Simulation summary

Task: estimate the r²SCAN result for Hf4Fe7Co [P-3m1].
Answer: density 11.14 g/cm³, energy above competing phases 18 meV/atom, cohesive energy 5.49 eV/atom and states at Fermi level 0.55 per eV per atom